Calculated properties

## gas-phase reaction RuF₅ + HI → RuF₄I + HF
CCSD(T)//ωB97X-D3(BJ) results
remark: the same calculation in ωB97M-V missed its lab check on transition metals' reaction enthalpies
reaction enthalpy at 298 K: -135.6 kJ/mol

## gas-phase ligand exchange Pt(CH₃)₂(cod) + AlI₃ → Pt(CH₃)(cod)I + Al(CH₃)I₂, cod: 1,5-cyclooctadiene
PBE0-D3(BJ)//ωB97X-D3(BJ) results
remark: not checked against measurements
reaction enthalpy at 298 K: -24.1 kJ/mol